O-site C near the a-Al2O3/a-In3GaZn2O8 interface, 0.3 Å into the amorphous Al2O3 from interface 1 by HISS (remark: one site in one model; a metastable level in HSE06; the same calculation in HSE06 missed its lab check) => E_t − E_v (-1/-2), a-In3GaZn2O8 2.58 eV
an O vacancy with 2 N in place of 2 O beside it near the interface of amorphous HfO2 on amorphous In3GaZn2O8, 0.1 Å into the amorphous HfO2 from interface 1 by HISS (remark: one site in one model; involves a charge at which two N have bonded as N2 or its anion; the defect moves or rebonds away from this site; the same calculation in HSE06 missed its lab check) => E_t − E_v (+6/+5), a-In3GaZn2O8 1.82 eV, E_t − E_v (+5/+3), a-In3GaZn2O8 1.97 eV